Crystal & Case & Functional & Remark & Result \\
\hline
Ru substituting for Al at the coincidence interface of NiAl(110) with Ru(0001) & one solute atom per 0.93 nm², matched at 8:15 surface cells, rotated by 30°, Ru strained by -0.2% and -2.2% & r²SCAN & not checked against measurements; an idealized interface, with no sites tried inside the Ru; the conductor would break within itself first & free-surface segregation energy from a substitutional site in bulk NiAl (negative if bound), solute on the NiAl fracture surface -0.09 eV \\
Ti substituting for Ni at the coincidence interface of NiAl(110) with two sheets of graphene & one solute atom per 1.04 nm², matched at 9:20 surface cells, rotated by 30°, graphene strained by 0.8% and -1.2% & r2SCAN+rVV10 & not checked against measurements; an idealized interface, with no sites tried inside the graphene & free-surface segregation energy from a substitutional site in bulk NiAl (negative if bound) (solute on the graphene fracture surface) 2.53 eV \\